We ran r2SCAN+rVV10 on the etch step (*Si)2(*SiCl)SiCl + Br2(g) → (*Si)2SiBrCl + *SiBrCl (Br2 breaking the Si-Si dimer bond) on chlorine-passivated Si(100)-2×1 surface with one chlorine atom on each dimer atom (cell area 1.18 nm²) and found that its ZPE(TS) − ZPE(adsorbed reactant) is -0.01 eV, its ΔE$_{ZPE}$ of the transition state vs. separated reactants is 0.00 eV and its change in zero-point energy upon adsorption, before reaction is 0.01 eV.